Simulation summary

hexagonal C3In3Ti (No. 194), with the lattice vectors of ScIn3C3
functional: PBEsol+DMFT
max. long-lived d moment (PM state): 0.465 μB
largest instantaneous d-electron local moment: 1.580 μB
quasiparticle mass renormalization: 1.374

D019 MoCo3 (P63/mmc), +1% biaxial strain in the (0001) plane, other dimensions held
functional: PBEsol+DMFT
max. long-lived d moment (PM state): 0.243 μB
largest instantaneous d-electron local moment: 1.771 μB
quasiparticle mass renormalization: 1.541

hexagonal Al3Ir2RhZr3 (No. 189)
functional: PBEsol+DMFT
max. long-lived d moment (PM state): 0.035 μB
largest instantaneous d-electron local moment: 1.121 μB
quasiparticle mass renormalization: 1.011

tetragonal Co8Ir (No. 139), at 8 gigapascals
functional: PBEsol+DMFT
max. long-lived d moment (PM state): 0.522 μB
largest instantaneous d-electron local moment: 1.558 μB
quasiparticle mass renormalization: 1.811

triclinic Mn2S8TiV (No. 2), ordered P-1 structure with 33% unlike-atom pairs
functional: PBEsol+DMFT
max. long-lived d moment (PM state): 2.893 μB
largest instantaneous d-electron local moment: 3.169 μB

tetragonal Co2CrGe (No. 123), at 4 gigapascals
functional: PBEsol+DMFT
max. long-lived d moment (PM state): 2.807 μB
largest instantaneous d-electron local moment: 3.214 μB

tetragonal FeLuSi (No. 129)
functional: PBEsol+DMFT
max. long-lived d moment (PM state): 0.247 μB
largest instantaneous d-electron local moment: 1.671 μB
quasiparticle mass renormalization: 1.244

tetragonal Te4V5 (No. 87)
functional: PBEsol+DMFT
max. long-lived d moment (PM state): 0.504 μB
largest instantaneous d-electron local moment: 1.940 μB
quasiparticle mass renormalization: 1.706

orthorhombic Ir2NiPtSi4 (No. 38)
functional: PBEsol+DMFT
max. long-lived d moment (PM state): 0.021 μB
largest instantaneous d-electron local moment: 0.957 μB
quasiparticle mass renormalization: 1.029

orthorhombic IrMoO5 (No. 38)
functional: PBEsol+DMFT
max. long-lived d moment (PM state): 0.096 μB
largest instantaneous d-electron local moment: 1.582 μB
quasiparticle mass renormalization: 1.037

monoclinic Co3Fe2Pt4 (No. 12)
functional: PBEsol+DMFT
max. long-lived d moment (PM state): 2.549 μB
largest instantaneous d-electron local moment: 2.795 μB

cubic AlCo8Fe4Si3 (No. 221)
functional: PBEsol+DMFT
max. long-lived d moment (PM state): 2.508 μB
largest instantaneous d-electron local moment: 2.721 μB